Simulation summary

* Ca2HfVO6 (space group C2/m): r2SCAN+U shifted to the HSE06 gap computed offset of the absorption onset above the band gap 1.17 eV, optical absorption edge at 10 μm⁻¹ (direct transitions only) 4.45 eV, α_dir(589 nm) 0.00 per μm, ideal solar cell efficiency for a 0.5 μm thick absorber with direct absorption only 3.5 %
* skutterudite Ir2Sn3Se3 (space group No. 148): r2SCAN shifted to the HSE06 gap computed offset of the absorption onset above the band gap 0.13 eV, optical absorption edge at 10 μm⁻¹ (direct transitions only) 2.09 eV, α_dir(589 nm) 10 per μm, ideal solar cell efficiency for a 0.5 μm thick absorber with direct absorption only 29.2 %
* LuNa2F6 (space group No. 1): r2SCAN shifted to the HSE06 gap computed offset of the absorption onset above the band gap 0.02 eV, optical absorption edge at 10 μm⁻¹ (direct transitions only) 2.46 eV, α_dir(589 nm) 0.00 per μm, ideal solar cell efficiency for a 0.5 μm thick absorber with direct absorption only 13.2 %
* silver hydrosulfide (AgSH) (space group No. 39): r2SCAN+rVV10 shifted to the HSE06 gap computed offset of the absorption onset above the band gap 0.40 eV, optical absorption edge at 10 μm⁻¹ (direct transitions only) 3.34 eV, α_dir(589 nm) 0.00 per μm, ideal solar cell efficiency for a 0.5 μm thick absorber with direct absorption only 5.9 %
* Tl3Sc3PaS8 (space group R-3m): r2SCAN+rVV10 shifted to the HSE06 gap computed offset of the absorption onset above the band gap 0.08 eV, optical absorption edge at 10 μm⁻¹ (direct transitions only) 3.40 eV, α_dir(589 nm) 0.99 per μm, ideal solar cell efficiency for a 0.5 μm thick absorber with direct absorption only 24.9 %
* Rh2CuO6 (space group No. 31): r2SCAN shifted to the HSE06 gap computed offset of the absorption onset above the band gap 0.19 eV, optical absorption edge at 10 μm⁻¹ (direct transitions only) 0.85 eV, α_dir(589 nm) 76 per μm, ideal solar cell efficiency for a 0.5 μm thick absorber with direct absorption only 17.7 %
* Cs3Pd2Cl7 (space group I4/mmm): r2SCAN+rVV10 shifted to the HSE06 gap computed offset of the absorption onset above the band gap 0.25 eV, optical absorption edge at 10 μm⁻¹ (direct transitions only) 2.20 eV, α_dir(589 nm) 0.00 per μm, ideal solar cell efficiency for a 0.5 μm thick absorber with direct absorption only 16.0 %
* KTe2O6 (space group No. 12): r2SCAN shifted to the HSE06 gap computed offset of the absorption onset above the band gap 0.26 eV, optical absorption edge at 10 μm⁻¹ (direct transitions only) 4.06 eV, α_dir(589 nm) 0.00 per μm, ideal solar cell efficiency for a 0.5 μm thick absorber with direct absorption only 7.4 %